* CrHfN3Nb in P3m1, no. 156, (11-20) slab, 6.3 Å film: MACE-MPA-0 (machine-learned potential) surface formation energy 2.09 J/m²
* ordered Hf0.5Zr0.5O2 in Pmmn, no. 59, neutral Zr(Hf) defect, 48-atom cell, from the pure elements: MACE-MPA-0+D3(BJ) (machine-learned potential) formation energy 0.62 eV
* B1 zirconium(III) nitride, (001) slab, 13.8 Å film: r²SCAN density of states N(E) averaged over approximately EF ± 0.2 eV 0.284 states/eV per atom
* CrBr2 in C2/m: PBE+D3(BJ) (remark: not the ground state) cell volume per atom 26.1 Å³/atom
* ordered PtGe0.5Si0.5 in P2_1/m, no. 11: GGA-PBEsol density of states N(E) averaged over approximately EF ± 0.2 eV 0.244 states/eV per atom
* Ti2SiGe3 in P2/c, (001) surface, 8.7 Å film: GGA-PBEsol density of states N(E) averaged over approximately EF ± 0.2 eV 0.745 states/eV per atom
* Pd2GeSi in P4mm, Sb substituting for Ge, 1 in 8: GGA-PBEsol density of states N(E) averaged over approximately EF ± 0.4 eV 0.293 states/eV per atom
* ordered Hf0.75Ti0.25N in Pm-3m, no. 221, O(N) defect (next to 4 Hf and 2 Ti), 1 in 16: LAK (remark: doubtful: it includes the strain energy of another functional's geometry) energy of substitution -1.40 eV